[DFT (r2SCAN)] monoclinic Hf(AsO₄)Cl [C2/m]: magnetic moment per atom = 0.00 Bohr magnetons per atom